Within RPBE//rev-vdW-DF2, the reaction Ru(Me-amd)2(CO)2* + O* → Ru(CH3NC(CH3)NCH2)(Me-amd)(CO)2* + OH* on Ru(0001) precovered with 5.0 O per nm² (1.59 nm² cell, Me-amd: N,N'-dimethylacetamidinate) is found to have an activation energy E_a (reference: reactants adsorbed separately) of 1.50 eV.
the elementary step cyclo[CCH2CH2CHCCH2CHCH]* + O* -> cyclo[CCH2CHCHCCH2CHCH]* + OH* on the Rh(100) surface was studied in optB88-vdW//rev-vdW-DF2 (remark: the same calculation in rev-vdW-DF2 missed its lab check), where its activation energy E_a (reference: reactants adsorbed separately) equals 1.15 eV.